Simulation summary

When holes in Rb₆OBr₄ (space group R3̄c, rhombohedral) is calculated with HSE06 + SOC (remark: The holes are so heavy that they may hop rather than move in bands, which the calculation assumes), the 900 K Seebeck coefficient when doped to 1e+18 carriers per cubic centimeter is 822 μV/K, the 900 K Seebeck coefficient when doped to 1e+19 carriers per cubic centimeter is 624 μV/K, the 900 K Seebeck coefficient when doped to 1e+20 carriers per cubic centimeter is 425 μV/K and the 900 K Seebeck coefficient when doped to 1e+21 carriers per cubic centimeter is 222 μV/K.
When holes in YInS₃ (space group P2₁/m, monoclinic) is calculated with r2SCAN + SOC, the 900 K Seebeck coefficient when doped to 1e+18 carriers per cubic centimeter is 760 μV/K, the 900 K Seebeck coefficient when doped to 1e+19 carriers per cubic centimeter is 562 μV/K, the 900 K Seebeck coefficient when doped to 1e+20 carriers per cubic centimeter is 365 μV/K and the 900 K Seebeck coefficient when doped to 1e+21 carriers per cubic centimeter is 183 μV/K.
When electrons in InSiS3 (space group P-31m) is calculated with r2SCAN + SOC, the 900 K Seebeck coefficient when doped to 1e+18 carriers per cubic centimeter is -503 μV/K, the 900 K Seebeck coefficient when doped to 1e+19 carriers per cubic centimeter is -313 μV/K, the 900 K Seebeck coefficient when doped to 1e+20 carriers per cubic centimeter is -181 μV/K and the 900 K Seebeck coefficient when doped to 1e+21 carriers per cubic centimeter is -104 μV/K.
We ran r2SCAN + SOC on negative charge carriers (e⁻) in vacancy-ordered double perovskite cesium hexaiodotellurate(IV) and found that its 900 K Seebeck coefficient when doped to 1e+18 carriers per cubic centimeter is -597 μV/K, its 900 K Seebeck coefficient when doped to 1e+19 carriers per cubic centimeter is -404 μV/K, its 900 K Seebeck coefficient when doped to 1e+20 carriers per cubic centimeter is -213 μV/K and its 900 K Seebeck coefficient when doped to 1e+21 carriers per cubic centimeter is -51 μV/K.